First-principles data

cesium mercury telluride Cs2Hg3Te4 (space group Ibam) by an optimally tuned hybrid with spin-orbit coupling → calculated band gap 2.1 eV
RhAcPo (space group F-43m) by r2SCAN+rVV10 → atomic volume 29 Å3/atom
tantalum niobium selenide TaNbSe (space group P4/nmm) by r2SCAN+rVV10 → density ρ 10.38 g cm⁻³, energy relative to competing phases -11 meV per atom, E_coh per atom 6.56 eV atom⁻¹, density of states at the Fermi energy 0.57 per eV per atom
scandium osmium carbide Sc4OsC4 (space group Pmmm) by r2SCAN → atomic volume 13 Å3/atom
sodium calcium scandium oxide NaCaScO3 (space group C2/m) by HSE06 → calculated minimum direct band gap 5.68 eV
NiAs-type lanthanum monoiodide by r2SCAN+rVV10 → density ρ 6.73 g cm⁻³, energy relative to competing phases -59 meV per atom, E_coh per atom 4.13 eV atom⁻¹
TaNbReB (space group Cmcm) by r2SCAN → ΔHf -0.6 eV atom⁻¹
CoSr2SbO6 (space group C2/m) by r2SCAN+U → maximum local moment m_max 2.98 Bohr magnetons, saturation magnetization 0.00 T, energy of the lowest non-ferromagnetic order relative to the ferromagnetic state -55 meV per magnetic atom
intermetallic TiNiGa (space group P6_3/mmc) by PBE → density ρ 7.00 g cm⁻³, energy relative to competing phases 37 meV per atom, E_coh per atom 4.74 eV atom⁻¹, density of states at the Fermi energy 0.78 per eV per atom
PdBaTeO5 (space group Imma) by r2SCAN+rVV10 → density ρ 6.56 g cm⁻³, energy relative to competing phases -12 meV per atom, E_coh per atom 4.59 eV atom⁻¹
Cr2CsNS2 (space group Pmm2) by r2SCAN → density ρ 4.50 g cm⁻³, energy relative to competing phases 90 meV per atom, E_coh per atom 4.06 eV atom⁻¹
cesium nickel arsenide Cs2NiAs2 (space group Cmcm) by HSE06 → calculated minimum direct band gap 1.77 eV